Relaxed structures from a DFT study of these cases:
- B on Si's site with added H near the interface of pseudomorphic Si0.75Ge0.25 on Si(001)
- B on Si's site near the interface of pseudomorphic Si0.75Ge0.25 on Si(001)

They can include metastable forms and reference structures, such as a clean host or a free molecule. Learned potentials proposed many of the starting structures, and made any amorphous part.

A periodic cell (BGe30HSi209, charge -2), relaxed in r2SCAN:
241
Lattice="12.174 0 0 0 12.174 0 0 0 32.9198" pbc="T T T"
Si 7.915 0.599 0.695
Si 11.564 1.854 0.7
Si 3.038 3.031 0.718
Si 6.68 4.286 0.698
Ge 10.343 5.475 0.723
Si 1.828 6.683 0.714
Si 5.469 7.925 0.713
Ge 9.121 9.135 0.72
Ge 0.628 10.309 0.697
Si 4.27 11.564 0.721
Ge 0.013 0.025 2.098
Si 3.661 1.213 2.089
Ge 7.31 2.442 2.095
Si 10.968 3.632 2.117
Si 2.407 4.85 2.071
Si 6.105 6.108 2.067
Si 9.749 7.309 2.13
Si 1.228 8.478 2.116
Si 4.857 9.737 2.098
Si 8.473 10.978 2.098
Si 1.867 0.606 3.479
Si 5.469 1.794 3.476
Si 9.163 3.027 3.493
Si 0.604 4.275 3.473
Ge 4.249 5.495 3.453
Si 7.91 6.709 3.453
Si 11.579 7.895 3.488
Si 3.038 9.132 3.477
Si 6.673 10.349 3.474
Ge 10.308 11.567 3.51
Si 7.297 8.515 4.812
Si 10.974 9.71 4.847
Si 2.463 10.967 4.84
Si 9.72 1.24 4.913
Ge 1.214 2.432 4.88
Ge 4.87 3.623 4.894
Ge 8.533 4.877 4.872
Si 0.004 6.079 4.873
Si 3.613 7.318 4.857
Si 6.088 12.172 4.856
Si 7.886 0.631 6.246
Si 1.821 6.687 6.244
Ge 5.479 7.882 6.226
Ge 9.139 9.081 6.226
Ge 0.619 10.364 6.249
Si 4.261 11.601 6.217
Si 11.541 1.823 6.284
Si 3.03 3.047 6.302
Si 6.708 4.249 6.283
Si 10.383 5.465 6.272
Si 3.654 1.212 7.63
Si 7.302 2.432 7.641
Si 2.427 4.881 7.641
Si 6.082 6.05 7.647
Si 9.728 7.25 7.644
Si 1.218 8.5 7.617
Ge 4.881 9.779 7.631
Si 12.171 0.028 7.668
Si 10.966 3.645 7.653
Ge 8.528 10.966 7.65
Si 1.837 0.626 9.013
Si 5.469 1.835 8.992
Si 9.135 3.024 9.008
Si 0.615 4.266 9.024
Si 4.255 5.45 9.006
Si 7.906 6.658 8.995
Ge 11.565 7.907 9.034
Ge 3.015 9.133 9.047
Si 6.706 10.328 9.05
Si 10.368 11.583 9.051
Si 8.491 4.839 10.346
Ge 6.118 0.018 10.404
Si 9.707 1.213 10.406
Si 1.259 2.453 10.382
Si 4.856 3.633 10.371
Si 0.04 6.068 10.429
Ge 7.276 8.467 10.441
Si 10.953 9.764 10.428
Si 2.396 10.995 10.412
Ge 3.697 7.265 10.46
Si 6.69 4.226 11.702
Si 7.917 0.657 11.843
Ge 11.586 1.798 11.756
Si 3.048 3.056 11.788
Ge 10.312 5.507 11.757
Si 1.843 6.651 11.834
Si 9.131 9.163 11.787
Si 0.612 10.338 11.787
Ge 4.237 11.591 11.82
Si 5.529 7.726 11.928
Si 1.261 8.519 13.139
Si 3.65 1.275 13.208
Si 7.256 2.5 13.19
Ge 10.954 3.653 13.194
Si 2.5 4.858 13.222
Si 9.71 7.359 13.156
Ge 4.9 9.674 13.178
Si 8.522 10.977 13.159
Si 0.014 12.136 13.175
Si 6.173 5.791 13.386
H 6.762 4.501 14.268
Si 1.836 0.58 14.522
Si 9.077 3.092 14.535
Si 0.654 4.245 14.524
Ge 11.573 7.94 14.517
Si 10.349 11.562 14.521
Si 7.94 6.776 14.565
Si 3.048 9.078 14.56
Si 6.71 10.412 14.556
Ge 5.397 2.058 14.688
Si 4.3 5.264 14.73
Si 6.063 0.064 15.897
Ge 9.732 1.243 15.903
Ge 1.294 2.435 15.937
Si 8.415 4.887 15.891
Ge 12.17 6.051 15.937
Si 3.661 7.232 15.895
Si 7.307 8.584 15.914
Si 10.948 9.773 15.919
Si 2.449 10.933 15.894
B 4.824 3.688 15.965
Si 6.473 4.22 17.102
Si 3.259 3.117 17.162
Si 7.876 0.617 17.289
Si 11.586 1.845 17.299
Si 10.267 5.447 17.276
Si 1.855 6.699 17.304
Si 5.472 7.916 17.255
Si 9.13 9.15 17.284
Si 0.614 10.364 17.266
Si 4.264 11.573 17.264
Si 0.004 0.01 18.64
Si 3.665 1.264 18.587
Si 7.255 2.495 18.569
Si 10.948 3.663 18.646
Si 2.472 4.839 18.604
Si 6.075 6.05 18.573
Si 9.734 7.304 18.627
Si 1.216 8.533 18.632
Si 4.865 9.741 18.619
Si 8.516 10.973 18.643
Si 1.845 0.637 19.967
Si 5.482 1.83 19.976
Si 9.093 3.053 19.961
Si 0.628 4.263 19.97
Si 4.265 5.492 19.981
Si 7.89 6.683 19.957
Si 11.56 7.919 19.986
Si 3.043 9.144 19.991
Si 6.687 10.348 19.991
Si 10.345 11.576 19.996
Si 6.085 0.008 21.346
Si 9.72 1.235 21.339
Si 1.217 2.444 21.346
Si 4.87 3.659 21.34
Si 8.515 4.875 21.339
Si 0.01 6.089 21.337
Si 3.65 7.311 21.348
Si 7.294 8.51 21.336
Si 2.439 10.98 21.339
Si 10.952 9.744 21.351
Si 7.909 0.609 22.711
Si 11.556 1.838 22.7
Si 3.044 3.053 22.707
Si 6.693 4.264 22.707
Si 10.35 5.481 22.696
Si 1.825 6.705 22.71
Si 5.474 7.917 22.711
Si 9.121 9.127 22.703
Si 0.61 10.362 22.703
Si 4.261 11.575 22.711
Si 12.166 0.011 24.066
Si 3.649 1.227 24.072
Si 7.302 2.438 24.072
Si 10.954 3.66 24.069
Si 2.433 4.876 24.072
Si 6.085 6.089 24.072
Si 9.74 7.304 24.066
Si 1.216 8.533 24.069
Si 4.868 9.746 24.072
Si 8.518 10.955 24.071
Si 1.82 0.618 25.431
Si 5.476 1.83 25.436
Si 9.129 3.046 25.434
Si 0.606 4.268 25.434
Si 4.259 5.482 25.435
Si 7.915 6.696 25.433
Si 11.563 7.919 25.432
Si 3.042 9.138 25.433
Si 6.693 10.351 25.437
Si 10.345 11.568 25.434
Si 6.083 0.003 26.799
Si 9.737 1.22 26.8
Si 1.215 2.442 26.8
Si 4.868 3.655 26.799
Si 8.518 4.869 26.799
Si 12.171 6.093 26.799
Si 3.65 7.31 26.795
Si 7.306 8.522 26.796
Si 10.955 9.743 26.799
Si 2.432 10.965 26.795
Si 7.908 0.611 28.163
Si 11.565 1.831 28.165
Si 3.043 3.048 28.163
Si 6.691 4.26 28.164
Si 10.344 5.478 28.162
Si 1.826 6.701 28.161
Si 5.478 7.912 28.156
Si 9.129 9.134 28.163
Si 0.609 10.352 28.16
Si 4.256 11.57 28.163
Si 0.004 0.003 29.525
Si 3.651 1.223 29.53
Si 7.298 2.434 29.53
Si 10.955 3.655 29.533
Si 2.435 4.876 29.525
Si 6.078 6.086 29.525
Si 9.733 7.303 29.522
Si 1.22 8.527 29.525
Si 4.871 9.738 29.518
Si 8.52 10.961 29.528
Si 1.827 0.61 30.894
Si 5.474 1.828 30.902
Si 9.124 3.041 30.893
Si 0.614 4.265 30.891
Si 4.255 5.481 30.898
Si 7.902 6.698 30.884
Si 11.563 7.909 30.878
Si 3.053 9.127 30.888
Si 6.69 10.351 30.887
Si 10.351 11.574 30.886
Si 8.494 4.867 32.243
Si 0.017 6.097 32.249
Si 7.274 8.517 32.246
Si 10.953 9.736 32.224
Si 2.472 10.961 32.244
Si 9.742 1.219 32.263
Si 1.219 2.438 32.258
Si 4.857 3.654 32.268
Si 3.649 7.305 32.269
Si 6.087 12.171 32.261

A periodic cell (BGe30HSi209, charge -1, net moment 1 μB), relaxed in r2SCAN:
241
Lattice="12.174 0 0 0 12.174 0 0 0 32.9198" pbc="T T T"
Si 7.917 0.597 0.692
Si 11.564 1.852 0.696
Si 3.039 3.03 0.714
Si 6.682 4.285 0.693
Ge 10.345 5.473 0.718
Si 1.83 6.683 0.712
Si 5.472 7.924 0.709
Ge 9.123 9.133 0.717
Ge 0.63 10.307 0.695
Si 4.271 11.563 0.719
Ge 0.014 0.023 2.094
Si 3.661 1.213 2.086
Ge 7.311 2.441 2.088
Si 10.969 3.629 2.111
Si 2.408 4.848 2.066
Si 6.108 6.106 2.059
Si 9.752 7.307 2.125
Si 1.232 8.477 2.113
Si 4.861 9.735 2.092
Si 8.476 10.976 2.094
Ge 4.252 5.491 3.443
Si 7.914 6.705 3.443
Si 1.866 0.605 3.474
Si 5.472 1.792 3.467
Si 9.164 3.024 3.485
Si 0.604 4.27 3.464
Si 11.583 7.89 3.482
Si 3.044 9.13 3.47
Si 6.676 10.347 3.469
Ge 10.31 11.563 3.504
Si 3.615 7.312 4.846
Si 7.302 8.509 4.801
Si 10.978 9.704 4.836
Si 2.472 10.966 4.829
Si 6.091 12.17 4.848
Si 9.722 1.237 4.902
Ge 1.212 2.429 4.874
Ge 4.872 3.62 4.883
Ge 8.535 4.873 4.861
Si 0.005 6.07 4.86
Si 7.891 0.627 6.235
Si 1.826 6.671 6.229
Ge 5.484 7.874 6.212
Ge 9.144 9.069 6.215
Ge 0.629 10.356 6.229
Si 4.266 11.605 6.21
Si 11.538 1.819 6.278
Si 3.033 3.041 6.29
Si 6.71 4.245 6.271
Si 10.386 5.458 6.261
Si 0.01 0.018 7.645
Si 3.659 1.216 7.626
Si 7.308 2.43 7.628
Si 10.962 3.644 7.649
Si 2.433 4.868 7.632
Si 6.084 6.043 7.635
Si 9.732 7.239 7.637
Si 1.213 8.483 7.589
Ge 4.886 9.772 7.608
Ge 8.541 10.959 7.628
Si 1.837 0.624 8.999
Si 5.48 1.844 8.986
Si 9.128 3.024 9.005
Si 0.619 4.258 9.012
Si 4.265 5.434 8.999
Si 7.908 6.64 8.986
Ge 11.571 7.897 9.024
Ge 3.01 9.121 9.003
Si 6.713 10.329 9.017
Si 10.39 11.558 9.022
Ge 6.122 0.013 10.376
Si 9.752 1.197 10.358
Si 1.258 2.449 10.373
Si 4.871 3.633 10.392
Si 8.489 4.837 10.367
Si 0.047 6.059 10.414
Ge 3.661 7.253 10.425
Ge 7.306 8.476 10.407
Si 10.96 9.75 10.419
Si 2.373 10.965 10.365
Ge 10.325 5.501 11.745
Ge 4.225 11.539 11.749
Si 7.972 0.601 11.769
Ge 11.592 1.793 11.756
Si 3.046 3.066 11.776
Si 6.683 4.264 11.767
Si 1.838 6.644 11.835
Si 5.491 7.826 11.834
Si 9.143 9.146 11.786
Si 0.613 10.333 11.78
Si 3.573 1.204 13.109
Si 7.381 2.45 13.085
Si 1.243 8.512 13.134
Ge 10.955 3.656 13.19
Si 2.499 4.851 13.225
Si 6.057 6.014 13.231
Si 9.699 7.327 13.151
Ge 4.879 9.688 13.19
Si 8.538 10.959 13.157
Si 0.019 12.132 13.171
Ge 5.564 1.583 14.334
Si 1.827 0.579 14.54
Si 0.65 4.251 14.529
Si 7.905 6.682 14.528
Ge 11.554 7.939 14.518
Si 6.74 10.327 14.545
Si 10.36 11.554 14.521
Si 9.094 3.079 14.558
Si 3.022 9.088 14.562
Si 4.303 5.348 14.709
H 5.125 2.886 15.381
Ge 9.745 1.228 15.912
Ge 1.305 2.453 15.942
Si 8.43 4.869 15.93
Ge 12.17 6.061 15.937
Si 3.654 7.274 15.916
Si 7.31 8.501 15.91
Si 10.946 9.769 15.925
Si 2.438 10.936 15.904
Si 6.113 12.101 15.949
B 4.788 3.915 16.11
Si 3.227 3.178 17.216
Si 6.498 4.28 17.192
Si 7.894 0.627 17.308
Si 11.596 1.852 17.306
Si 10.279 5.459 17.287
Si 1.845 6.712 17.314
Si 5.466 7.933 17.275
Si 9.123 9.137 17.276
Si 0.606 10.37 17.277
Si 4.244 11.582 17.279
Si 0.003 0.016 18.647
Si 3.672 1.29 18.592
Si 7.247 2.495 18.592
Si 2.446 4.877 18.65
Si 6.072 6.099 18.629
Si 9.73 7.31 18.64
Si 1.214 8.544 18.644
Si 4.864 9.758 18.638
Si 8.511 10.963 18.646
Si 10.94 3.663 18.653
Si 1.847 0.651 19.969
Si 5.478 1.837 19.998
Si 9.091 3.058 19.974
Si 0.606 4.277 19.997
Si 4.258 5.506 20.012
Si 7.899 6.704 19.994
Si 11.56 7.924 19.997
Si 3.04 9.152 20.004
Si 6.687 10.358 20.007
Si 10.343 11.576 19.999
Si 9.716 1.235 21.345
Si 2.439 10.993 21.346
Si 6.084 0.015 21.363
Si 1.212 2.45 21.355
Si 4.866 3.667 21.36
Si 8.513 4.88 21.355
Si -0.001 6.101 21.36
Si 3.647 7.327 21.371
Si 7.295 8.529 21.362
Si 10.95 9.75 21.36
Si 7.909 0.618 22.724
Si 11.552 1.841 22.706
Si 3.038 3.06 22.718
Si 6.691 4.271 22.723
Si 10.342 5.489 22.715
Si 1.82 6.714 22.725
Si 5.473 7.928 22.73
Si 9.124 9.14 22.721
Si 0.609 10.371 22.708
Si 4.258 11.583 22.722
Si 12.163 0.017 24.075
Si 3.646 1.234 24.081
Si 7.301 2.445 24.083
Si 10.952 3.663 24.078
Si 2.43 4.883 24.082
Si 6.083 6.097 24.084
Si 9.735 7.312 24.08
Si 1.213 8.544 24.078
Si 4.866 9.755 24.085
Si 8.518 10.966 24.085
Si 1.818 0.623 25.439
Si 5.474 1.836 25.443
Si 9.129 3.051 25.443
Si 0.604 4.272 25.442
Si 4.257 5.487 25.444
Si 7.911 6.703 25.445
Si 11.561 7.927 25.441
Si 3.039 9.144 25.443
Si 6.692 10.358 25.447
Si 10.345 11.576 25.445
Si 6.082 0.009 26.807
Si 9.737 1.226 26.808
Si 1.214 2.446 26.806
Si 4.866 3.66 26.805
Si 8.518 4.874 26.806
Si 12.17 6.098 26.803
Si 3.648 7.315 26.802
Si 7.303 8.529 26.805
Si 10.953 9.749 26.806
Si 2.429 10.97 26.802
Si 7.908 0.615 28.168
Si 11.565 1.835 28.17
Si 3.043 3.051 28.167
Si 6.691 4.264 28.169
Si 10.344 5.481 28.165
Si 1.825 6.705 28.165
Si 5.476 7.917 28.162
Si 9.128 9.139 28.168
Si 0.608 10.356 28.165
Si 4.255 11.574 28.168
Si 0.003 0.007 29.529
Si 3.65 1.226 29.533
Si 7.298 2.437 29.533
Si 10.955 3.659 29.537
Si 2.435 4.878 29.527
Si 6.077 6.089 29.527
Si 9.732 7.306 29.525
Si 1.219 8.53 29.528
Si 4.869 9.741 29.522
Si 8.519 10.965 29.531
Si 1.827 0.612 30.896
Si 5.474 1.829 30.902
Si 9.125 3.043 30.894
Si 0.615 4.267 30.893
Si 4.256 5.482 30.898
Si 7.903 6.699 30.884
Si 11.563 7.91 30.879
Si 3.052 9.128 30.89
Si 6.69 10.352 30.889
Si 10.351 11.576 30.887
Si 8.495 4.868 32.24
Si 0.019 6.098 32.248
Si 7.276 8.517 32.243
Si 10.953 9.736 32.222
Si 2.473 10.961 32.244
Si 9.742 1.219 32.261
Si 1.219 2.439 32.257
Si 4.857 3.655 32.266
Si 3.65 7.306 32.268
Si 6.087 12.172 32.261

A periodic cell (BGe30HSi209, charge -1, net moment 1 μB), relaxed in r2SCAN:
241
Lattice="12.174 0 0 0 12.174 0 0 0 32.9198" pbc="T T T"
Si 7.911 0.6 0.694
Si 11.56 1.855 0.699
Si 3.034 3.032 0.716
Si 6.677 4.287 0.696
Ge 10.339 5.476 0.721
Si 1.825 6.686 0.714
Si 5.466 7.927 0.712
Ge 9.118 9.136 0.72
Ge 0.625 10.31 0.697
Si 4.266 11.565 0.721
Ge 0.008 0.026 2.097
Si 3.655 1.215 2.089
Ge 7.306 2.444 2.092
Si 10.964 3.634 2.115
Si 2.402 4.85 2.069
Si 6.101 6.109 2.064
Si 9.746 7.31 2.128
Si 1.226 8.481 2.116
Si 4.854 9.739 2.096
Si 8.469 10.979 2.097
Ge 4.244 5.495 3.448
Si 7.907 6.71 3.449
Si 1.859 0.61 3.479
Si 5.465 1.797 3.473
Si 9.158 3.029 3.49
Si 0.599 4.277 3.472
Si 11.576 7.895 3.488
Si 3.035 9.136 3.477
Si 6.668 10.352 3.473
Ge 10.303 11.568 3.509
Si 7.293 8.515 4.807
Si 10.969 9.71 4.845
Si 2.46 10.973 4.84
Si 6.082 0.001 4.853
Si 9.714 1.242 4.91
Ge 1.205 2.435 4.881
Ge 4.864 3.626 4.889
Ge 8.528 4.878 4.867
Si 0.001 6.079 4.873
Si 3.607 7.317 4.852
Si 7.881 0.635 6.242
Si 1.82 6.686 6.244
Ge 5.473 7.88 6.218
Ge 9.133 9.078 6.223
Ge 0.614 10.367 6.243
Si 4.256 11.613 6.218
Si 11.53 1.826 6.286
Si 3.024 3.05 6.298
Si 6.702 4.251 6.277
Si 10.377 5.465 6.268
Si 3.649 1.224 7.636
Si 7.295 2.437 7.637
Si 2.425 4.878 7.642
Si 6.075 6.051 7.641
Si 9.723 7.247 7.643
Si 1.209 8.503 7.609
Ge 4.873 9.779 7.615
Ge 8.528 10.968 7.638
Si 12.166 0.029 7.663
Si 10.953 3.651 7.657
Si 1.827 0.632 9.011
Si 5.468 1.853 8.999
Si 9.118 3.029 9.013
Si 0.609 4.266 9.022
Si 4.258 5.442 9.01
Si 7.899 6.647 8.993
Ge 11.56 7.909 9.031
Ge 3.004 9.15 9.032
Si 6.697 10.336 9.024
Si 10.365 11.578 9.044
Ge 6.1 0.013 10.383
Si 9.708 1.212 10.392
Si 1.247 2.455 10.382
Si 4.861 3.643 10.408
Si 8.475 4.84 10.369
Si 0.037 6.07 10.422
Ge 3.655 7.266 10.431
Ge 7.296 8.485 10.411
Si 10.949 9.763 10.426
Si 2.382 11 10.408
Ge 10.309 5.514 11.748
Si 7.915 0.622 11.803
Ge 11.573 1.798 11.758
Si 3.037 3.054 11.79
Si 6.685 4.255 11.779
Si 1.83 6.652 11.84
Si 5.484 7.841 11.841
Si 9.131 9.161 11.79
Si 0.604 10.342 11.786
Ge 4.223 11.603 11.808
Si 1.242 8.52 13.139
Si 3.645 1.278 13.209
Si 7.259 2.438 13.165
Ge 10.951 3.671 13.188
Si 2.498 4.854 13.219
Si 6.061 6.021 13.229
Si 9.693 7.346 13.155
Ge 4.875 9.71 13.193
Si 8.516 10.971 13.159
Si 0.009 12.139 13.176
Si 1.834 0.577 14.524
Si 9.077 3.056 14.53
Si 0.651 4.247 14.532
H 7.612 4.161 14.513
Si 7.888 6.744 14.534
Ge 11.554 7.94 14.52
Si 10.345 11.556 14.517
Si 3.03 9.072 14.565
Si 6.709 10.403 14.559
Ge 5.407 2.038 14.687
Si 4.331 5.275 14.698
Si 6.064 0.052 15.906
Ge 9.736 1.218 15.932
Ge 1.3 2.435 15.936
B 4.86 3.697 15.936
Si 8.405 4.89 15.908
Ge 0.002 6.059 15.936
Si 3.67 7.229 15.894
Si 7.294 8.563 15.91
Si 10.942 9.773 15.923
Si 2.444 10.932 15.899
Si 3.277 3.129 17.142
Si 6.474 4.212 17.128
Si 7.87 0.607 17.304
Si 11.596 1.849 17.307
Si 10.295 5.462 17.294
Si 1.861 6.697 17.302
Si 5.467 7.915 17.263
Si 9.122 9.142 17.277
Si 0.609 10.364 17.269
Si 4.26 11.57 17.268
Si 0.004 0.009 18.644
Si 3.671 1.272 18.578
Si 7.256 2.485 18.584
Si 2.479 4.837 18.598
Si 6.075 6.053 18.583
Si 9.731 7.311 18.636
Si 1.219 8.533 18.631
Si 4.863 9.742 18.626
Si 8.512 10.959 18.647
Si 10.947 3.659 18.652
Si 1.85 0.643 19.963
Si 5.478 1.828 19.983
Si 9.094 3.052 19.968
Si 0.633 4.262 19.967
Si 4.264 5.49 19.986
Si 7.891 6.682 19.966
Si 11.565 7.92 19.988
Si 3.041 9.144 19.995
Si 6.685 10.344 19.998
Si 10.344 11.571 19.996
Si 9.72 1.23 21.34
Si 1.217 2.444 21.346
Si 4.869 3.658 21.345
Si 8.515 4.874 21.345
Si 0.013 6.087 21.336
Si 7.294 8.508 21.343
Si 2.441 10.984 21.339
Si 6.084 0.006 21.352
Si 3.65 7.311 21.351
Si 10.955 9.744 21.355
Si 7.909 0.609 22.714
Si 11.556 1.836 22.699
Si 3.042 3.053 22.71
Si 6.692 4.263 22.712
Si 10.352 5.479 22.697
Si 1.825 6.704 22.712
Si 5.473 7.915 22.716
Si 9.123 9.126 22.706
Si 0.612 10.365 22.704
Si 4.26 11.574 22.715
Si 12.166 0.012 24.069
Si 3.648 1.227 24.075
Si 7.301 2.437 24.075
Si 10.954 3.658 24.07
Si 2.431 4.876 24.074
Si 6.084 6.088 24.076
Si 9.741 7.302 24.067
Si 1.216 8.535 24.069
Si 4.867 9.745 24.075
Si 8.518 10.954 24.073
Si 1.819 0.619 25.434
Si 5.475 1.83 25.438
Si 9.128 3.046 25.435
Si 0.605 4.267 25.436
Si 4.257 5.481 25.438
Si 7.915 6.695 25.434
Si 11.563 7.92 25.432
Si 3.04 9.137 25.436
Si 6.692 10.35 25.438
Si 10.344 11.568 25.435
Si 6.082 0.003 26.801
Si 9.736 1.22 26.802
Si 1.213 2.443 26.802
Si 4.866 3.655 26.8
Si 8.517 4.869 26.8
Si 12.17 6.093 26.799
Si 3.648 7.309 26.797
Si 7.305 8.522 26.797
Si 10.954 9.743 26.799
Si 2.43 10.965 26.796
Si 7.907 0.611 28.163
Si 11.563 1.832 28.166
Si 3.042 3.048 28.164
Si 6.69 4.261 28.165
Si 10.343 5.478 28.162
Si 1.824 6.701 28.162
Si 5.477 7.913 28.157
Si 9.128 9.135 28.163
Si 0.607 10.352 28.161
Si 4.254 11.57 28.164
Si 0.001 0.004 29.525
Si 3.648 1.223 29.531
Si 7.296 2.434 29.53
Si 10.953 3.656 29.534
Si 2.433 4.876 29.525
Si 6.076 6.087 29.525
Si 9.73 7.304 29.522
Si 1.217 8.527 29.526
Si 4.869 9.738 29.518
Si 8.518 10.962 29.528
Si 1.824 0.611 30.894
Si 5.471 1.829 30.901
Si 9.121 3.042 30.892
Si 0.612 4.266 30.891
Si 4.253 5.482 30.898
Si 7.9 6.699 30.884
Si 11.56 7.91 30.878
Si 3.05 9.127 30.888
Si 6.688 10.351 30.887
Si 10.348 11.575 30.886
Si 8.492 4.868 32.242
Si 0.014 6.098 32.249
Si 7.272 8.517 32.245
Si 10.949 9.737 32.224
Si 2.469 10.961 32.243
Si 9.739 1.22 32.263
Si 1.215 2.438 32.257
Si 4.853 3.655 32.267
Si 3.646 7.306 32.269
Si 6.083 12.172 32.262
